PBE+D3 predicts that rhombohedral CdCl2 (cadmium chloride) (R-3m) (under biaxial strain of +2% in the (0001) plane) has an E(ε) − E(0) of 3.615 meV atom⁻¹ and an average in-plane stress (tensile positive) of 1.284 GPa.